Calculated properties

gaseous RuH2(CO), name: carbonyldihydridoruthenium / r2SCAN-D4//ωB97X-D3(BJ) (remark: not checked against measurements) / IE_v: 8.61 eV / vertical first electron affinity: 0.61 eV / adiabatic electron affinity (EA_a): 1.03 eV / vertical detachment energy of the anion: 2.40 eV
amorphous Ga-Zn-O with Ga:Zn = 5:1, O atom (bonded to 2 Ga and 1 Zn at 1.84 to 2.09 Å), defect-free, quenched sample 1 / r2SCAN with semicore states (remark: such values missed their lab check; a learned potential made the glass) / ¹⁷O NMR quadrupolar coupling parameter C_Q: 5.63 MHz